compound; method; remark; result; experimental value
R-3c Al2O3(01-12) on R-3c Ga2O3(10-11), fit 3; r2SCAN+rVV10 with HSE06 band edges; -; "valence band discontinuity ΔEv (positive if higher in Al2O3) 0.516 eV; conduction band discontinuity ΔEc (positive if higher in Al2O3) 4.08 eV"; "the interface of Al2O3 with Ga2O3: conduction band offset = 2.23 eV (Al2O3's edge is the higher, single crystal, Al2O3 by ALD, XPS Kraut method); the interface of Ga2O3 with Al2O3: valence band offset = 0.7 eV (Ga2O3's edge is the higher, film, Al2O3 by plasma-enhanced ALD)"
cubic Mg2Si(111)/cubic BaO(100); r2SCAN+rVV10 with HSE06 band edges; -; "valence band discontinuity ΔEv (positive if higher in Mg2Si) 2.89 eV; conduction band discontinuity ΔEc (positive if higher in Mg2Si) 0.203 eV"; -
tetragonal SrTiN2(001)/tetragonal CuInS2(110); r2SCAN+rVV10 with HSE06 band edges; -; "valence band discontinuity ΔEv (positive if higher in SrTiN2) 0.593 eV; conduction band discontinuity ΔEc (positive if higher in SrTiN2) 1.32 eV"; -
monoclinic NdS2(011)/orthorhombic AlO2H(100); r2SCAN+rVV10 with HSE06 band edges; 4f levels left out; "valence band discontinuity ΔEv (positive if higher in NdS2) 2.94 eV; conduction band discontinuity ΔEc (positive if higher in NdS2) -3.90 eV"; -
cubic AlP(110)/cubic GaAs(100), lattice match 2; r2SCAN+rVV10 with HSE06 band edges; -; "valence band discontinuity ΔEv (positive if higher in AlP) -0.659 eV; conduction band discontinuity ΔEc (positive if higher in AlP) 0.300 eV"; -
tetragonal Dy2O2Te(103)/orthorhombic BaTiO3(010); r2SCAN+rVV10 with HSE06 band edges; 4f levels left out; "valence band discontinuity ΔEv (positive if higher in Dy2O2Te) 2.71 eV; conduction band discontinuity ΔEc (positive if higher in Dy2O2Te) 0.863 eV"; -
Fm-3m CaTe(100) on F-43m GaP(110); r2SCAN+rVV10 with HSE06 band edges; -; "valence band discontinuity ΔEv (positive if higher in CaTe) 0.394 eV; conduction band discontinuity ΔEc (positive if higher in CaTe) 0.205 eV"; -
tetragonal Bi2OS2(001)/tetragonal SrHCl(001); r2SCAN+rVV10 with HSE06 band edges; -; "valence band discontinuity ΔEv (positive if higher in Bi2OS2) 1.11 eV; conduction band discontinuity ΔEc (positive if higher in Bi2OS2) -2.99 eV"; -
cubic AlSb(110)/cubic NbFeSb(110); r2SCAN+rVV10 with HSE06 band edges; -; "valence band discontinuity ΔEv (positive if higher in AlSb) -0.351 eV; conduction band discontinuity ΔEc (positive if higher in AlSb) -0.0523 eV"; -
hexagonal YSF(10-10)/tetragonal AlGaAs2(100) [zincblende (110)]; r2SCAN+rVV10 with HSE06 band edges; -; "valence band discontinuity ΔEv (positive if higher in YSF) -1.78 eV; conduction band discontinuity ΔEc (positive if higher in YSF) -0.000927 eV"; -
I4/m Ba2CaWO6(101) on P63/mmc WSe2(0001); r2SCAN+rVV10 with HSE06 band edges; -; "valence band discontinuity ΔEv (positive if higher in Ba2CaWO6) 0.532 eV; conduction band discontinuity ΔEc (positive if higher in Ba2CaWO6) 3.36 eV"; -
R-3 ZnPdF6(0001) on R-3 NiTiO3(0001); r2SCAN+rVV10 with HSE06 band edges; -; "valence band discontinuity ΔEv (positive if higher in ZnPdF6) -1.68 eV; conduction band discontinuity ΔEc (positive if higher in ZnPdF6) -1.95 eV"; -
orthorhombic KAs(010)/trigonal HfSe2(0001); r2SCAN+rVV10 with HSE06 band edges; -; "valence band discontinuity ΔEv (positive if higher in KAs) 0.689 eV; conduction band discontinuity ΔEc (positive if higher in KAs) 1.04 eV"; -
trigonal La2O3(0001)/monoclinic Sc2Si2O7(010); r2SCAN+rVV10 with HSE06 band edges; -; "valence band discontinuity ΔEv (positive if higher in La2O3) 0.637 eV; conduction band discontinuity ΔEc (positive if higher in La2O3) -0.476 eV"; -
cubic Rb2PtCl6(111)/hexagonal MoTe2(0001); r2SCAN+rVV10 with HSE06 band edges; -; "valence band discontinuity ΔEv (positive if higher in Rb2PtCl6) -2.29 eV; conduction band discontinuity ΔEc (positive if higher in Rb2PtCl6) -0.479 eV"; -
P-42m AgIn5Se8(001) on I41/amd BaCu2O2(001); r2SCAN+rVV10 with HSE06 band edges; -; "valence band discontinuity ΔEv (positive if higher in AgIn5Se8) -0.894 eV; conduction band discontinuity ΔEc (positive if higher in AgIn5Se8) -2.30 eV"; -
trigonal Se(10-10)/tetragonal GeO2(100), lattice match 2; r2SCAN+rVV10 with HSE06 band edges; -; "valence band discontinuity ΔEv (positive if higher in Se) 3.65 eV; conduction band discontinuity ΔEc (positive if higher in Se) 1.48 eV"; -
tetragonal AgInS2(110)/tetragonal SnO2(100); r2SCAN+rVV10 with HSE06 band edges; -; "valence band discontinuity ΔEv (positive if higher in AgInS2) 2.52 eV; conduction band discontinuity ΔEc (positive if higher in AgInS2) 1.12 eV"; -
F-43m HfPdSn(110) on I-42d CdSnAs2(110); r2SCAN+rVV10 with HSE06 band edges; -; valence band discontinuity ΔEv (positive if higher in HfPdSn) 0.578 eV; -
I-42d MgGeAs2(001) on P-4m2 InGaAs2(100) [zincblende (110)], fit 2; r2SCAN+rVV10 with HSE06 band edges; -; "valence band discontinuity ΔEv (positive if higher in MgGeAs2) -0.283 eV; conduction band discontinuity ΔEc (positive if higher in MgGeAs2) 0.671 eV"; -
monoclinic HfSe3(001)/tetragonal InGaP2(001) [zincblende (100)]; r2SCAN+rVV10 with HSE06 band edges; -; "valence band discontinuity ΔEv (positive if higher in HfSe3) -0.737 eV; conduction band discontinuity ΔEc (positive if higher in HfSe3) -1.69 eV"; -
monoclinic ScAl3N4(010) [wurtzite (11-20)]/hexagonal AlN(11-20); r2SCAN+rVV10 with HSE06 band edges; -; "valence band discontinuity ΔEv (positive if higher in ScAl3N4) -0.00118 eV; conduction band discontinuity ΔEc (positive if higher in ScAl3N4) -0.606 eV"; -
tetragonal Ca4As2O(001)/cubic Ge(100); r2SCAN+rVV10 with HSE06 band edges; -; "valence band discontinuity ΔEv (positive if higher in Ca4As2O) -0.976 eV; conduction band discontinuity ΔEc (positive if higher in Ca4As2O) 0.212 eV"; -
rhombohedral SnSb2Te4(0001)/trigonal La2O3(0001); r2SCAN+rVV10 with HSE06 band edges; -; "valence band discontinuity ΔEv (positive if higher in SnSb2Te4) 1.45 eV; conduction band discontinuity ΔEc (positive if higher in SnSb2Te4) -3.60 eV"; -
R-3 In6WO12(0001) on R-3 MgPdF6(0001); r2SCAN+rVV10 with HSE06 band edges; -; "valence band discontinuity ΔEv (positive if higher in In6WO12) 2.17 eV; conduction band discontinuity ΔEc (positive if higher in In6WO12) 1.65 eV"; -
cubic Mg2Ge(110)/tetragonal CuInSe2(101); r2SCAN+rVV10 with HSE06 band edges; -; "valence band discontinuity ΔEv (positive if higher in Mg2Ge) 0.807 eV; conduction band discontinuity ΔEc (positive if higher in Mg2Ge) 0.486 eV"; -
tetragonal MgSiAs2(101)/cubic PbSe(100); r2SCAN+rVV10 with HSE06 band edges; -; "valence band discontinuity ΔEv (positive if higher in MgSiAs2) -0.0957 eV; conduction band discontinuity ΔEc (positive if higher in MgSiAs2) 1.35 eV"; -
Fd-3m MgAl2O4(110) on Fd-3m Ge(110); r2SCAN+rVV10 with HSE06 band edges; -; "valence band discontinuity ΔEv (positive if higher in MgAl2O4) -4.61 eV; conduction band discontinuity ΔEc (positive if higher in MgAl2O4) 1.99 eV"; -
P63/mmc BN(0001) on I41/amd BaCu2O2(101); r2SCAN+rVV10 with HSE06 band edges; -; "valence band discontinuity ΔEv (positive if higher in BN) -3.07 eV; conduction band discontinuity ΔEc (positive if higher in BN) -0.137 eV"; -
cubic FeSi(100)/cubic Si(100); r2SCAN+rVV10 with HSE06 band edges; -; "valence band discontinuity ΔEv (positive if higher in FeSi) -0.146 eV; conduction band discontinuity ΔEc (positive if higher in FeSi) 0.194 eV"; FeSi on Si: Schottky barrier for electrons = 0.62 eV ((100) face, n-type Si, polycrystalline silicide)
cubic Y2O3(110)/cubic CaF2(110); r2SCAN+rVV10 with HSE06 band edges; -; "valence band discontinuity ΔEv (positive if higher in Y2O3) 2.73 eV; conduction band discontinuity ΔEc (positive if higher in Y2O3) -1.08 eV"; -
Fm-3m Xe(111) on P21/c As2S3(010); r2SCAN+rVV10 with HSE06 band edges; -; "valence band discontinuity ΔEv (positive if higher in Xe) -1.76 eV; conduction band discontinuity ΔEc (positive if higher in Xe) 2.51 eV"; -